r²SCAN gives C on Al's site next to Si on Al's site in α-Al2O3 (R-3c) (charge +2, C3 symmetry, atom: the defect's Si, with 6 O as neighbours) a single-atom (Einstein) wavenumber (stiffest axis, with all other atoms held) of 530 cm-1, a single-atom (Einstein) wavenumber (middle axis, with all other atoms held) of 530 cm-1 and a single-atom (Einstein) wavenumber (softest axis, with all other atoms held) of 477 cm-1. rev-vdW-DF2 on r²SCAN+rVV10 geometries gives single Fe atom on suspended h-BN monolayer with a tetravacancy centred on one N whose 6 edge atoms are each terminated by one H (remark: the same calculation in r2SCAN+rVV10 missed its lab check) a binding energy (at its deepest site, against the free atom, positive if bound) of 0.43 eV, an energy relative to the free atom (at the transition state for passing through) of 0.25 eV, an energy relative to an adatom on the pristine sheet (at its deepest site) of -0.14 eV and an energy relative to an adatom on the pristine sheet (at the transition state for passing through) of 0.54 eV. r²SCAN+rVV10 gives regular network Al-O bond near the interface of a-InGaZn4O7 with an a-Al2O3 overlayer (2.9 Å into the amorphous Al2O3 from interface 1, total charge 0, reaction: Al-O + H2O → Al-OH + H-O) (remark: one path at one site in one model; the bonds that change differ from those named; more than one step, with one saddle converged; not checked against measurements) an energy of the transition state relative to the neutral site alone and H2O in the gas of 1.22 eV. PBE0-D3(BJ)/SMD//B3LYP-D4 predicts that the Ge wet-etch step modeled by Ge-Ge cleavage of the GeH2F-GeH3 cluster with HF in water (associative pathway, 3 additional explicit waters, etchant concentration 1 mol/L) (remark: this method missed its lab check; the change with temperature is unreliable; ωB97M-V's barriers for Ge and SiGe are far above those from measured etch rates) has a log10 of the Eyring rate per bond in s⁻¹ (80 °C, 1 mol/L of etchant) of -8.9.